First-principles data

Within PET-MAD-S 1.6+D3(BJ) (machine-learned potential), C4F6 (R-3m) is found to have an energy of formation of -1.19 eV/atom.